DFT results

Within HISS, Sn$_3$Ge$_5$ (I$\bar{4}$2m) (remark: doubtful: the cell and its end members may not have kept one structure) is found to have a mixing enthalpy (reference states: Sn and Ge, both in space group I41/amd) of 37.80 meV atom⁻¹.